Computed values

At the DFT-PBEsol level, a single Mo adatom on Ru(0001) with In in a quarter of its top layer (remark: not checked against measurements; the added element's arrangement is assumed) shows a ΔE_hop, easy direction of 2.124 eV and an Ea for exchange with a surface atom of 2.352 eV. According to DFT-PBEsol, a single Cu adatom on W(110) with 0.25 ML Pb substituted into the top layer (remark: not checked against measurements; the added element's arrangement is assumed) has a ΔE_hop, easy direction of 0.870 eV. According to RPBE, a single Mo adatom on Co(0001) with 0.25 ML Ti substituted into the top layer (remark: not checked against measurements; the added element's arrangement is assumed) has a ΔE_hop, easy direction of 1.206 eV and an Ea for exchange with a surface atom of 1.599 eV. According to DFT-PBEsol, an isolated Cu adatom on Cu(100) with 0.25 ML of Mn substituted into the surface layer (remark: not checked against measurements; the added element's arrangement is assumed) has a ΔE_hop, easy direction of 0.620 eV and an Ea for exchange with a surface atom of 0.941 eV.